{"formula": "Sr₂CaF₆(0001) slab", "sg": "P-3m1", "xc": "r²SCAN+rVV10", "ionisation energy [eV]": 8.15}
{"formula": "Y₂NiHfO₆(1 1 2) slab", "sg": "P2₁/c", "xc": "r²SCAN+U", "ionisation energy [eV]": 5.95}
{"formula": "La2AlRuO6", "sg": "P21/c", "case": "(010) surface", "xc": "r²SCAN", "ionisation energy [eV]": 4.47}
{"formula": "Sr5Bi2Sb2", "sg": "Cmce", "case": "(001) surface", "xc": "r²SCAN+rVV10", "ionisation energy [eV]": 2.84}
{"formula": "B₄As₃P(1 0 2) slab", "sg": "I-42m", "xc": "r²SCAN", "ionisation energy [eV]": 5.45}
{"formula": "In3GaN4", "sg": "P63mc", "case": "(10-10) surface", "xc": "r²SCAN+rVV10", "ionisation energy [eV]": 5.42}
{"formula": "K₂(NO₂)(NO₃)", "sg": "Pmn2₁", "case": "(1 2 0) facet", "xc": "r²SCAN", "ionisation energy [eV]": 5.23}
{"formula": "ZnBeTe₂(1 1 2) slab", "sg": "P-4m2", "xc": "r²SCAN+rVV10", "ionisation energy [eV]": 5.45}
{"formula": "YAcSe₃(1 3 0) slab", "sg": "Cmcm", "xc": "r²SCAN+rVV10", "ionisation energy [eV]": 4.62}
{"formula": "Cs4Mg3F10", "sg": "I4/mmm", "case": "(001) surface", "xc": "r²SCAN+rVV10", "ionisation energy [eV]": 5.87}
{"formula": "La₂Th₂UO₁₀(01-15) slab", "sg": "R-3m", "xc": "r²SCAN", "ionisation energy [eV]": 5.94}
{"formula": "CaBiO₂Cl(1 0 0) slab", "sg": "P2₁/m", "xc": "r²SCAN+rVV10", "ionisation energy [eV]": 6.67}